Simulation summary

At the r²SCAN+SOC level, the neutral Ru_Al defect (next to 5 Al, 5 Cu and 1 Ru) in Al5Cu4Ru (Cm) (periodic cell with 30 atoms) shows a density of states within about 0.4 eV of the Fermi level of 0.377 states/eV per atom.
At the DFT-LDA level, Se substituting for S (site 1 of 4) in WVS4 (P-3m1) (1 in 24) shows a density of states within about 0.4 eV of the Fermi level of 0.346 states/eV per atom, a spin polarisation near the Fermi level of -9.46 %, a net spin moment of the cell of 3.661 μB and a largest spin moment on one atom of 0.554 μB.
According to r²SCAN+SOC, a neutral Ag-on-Sn antisite (site 1 of 3) in Sr2Ir3AgSn4 (P-4m2) (30-atom cell) has a density of states within about 0.4 eV of the Fermi level of 0.576 states/eV per atom.
According to DFT-LDA, SnGe9 (Imm2) has a density of states within about 0.4 eV of the Fermi level of 0.046 states/eV per atom.
At the r2SCAN meta-GGA level, Co3Ge3RuSi (R3) shows a density of states within about 0.4 eV of the Fermi level of 0.342 states/eV per atom, a spin polarisation near the Fermi level of -10.81 % and a largest spin moment on one atom of 1.058 μB.
At the DFT (PBEsol) level, the In_Si defect (site 3 of 3) in β′-Mg9Si5 (1 out of 10) shows a density of states within about 0.4 eV of the Fermi level of 0.198 states/eV per atom.
According to rev-vdW-DF2, the Rb_Ba defect in BaCaCuO3 (P-1) (1 out of 6) has a density of states within about 0.4 eV of the Fermi level of 0.105 states/eV per atom.
At the r²SCAN+D3(BJ)-ATM level, the Si_C defect in alpha-CNb2 (Pnma) (1 out of 8) shows a density of states within about 0.4 eV of the Fermi level of 0.438 states/eV per atom.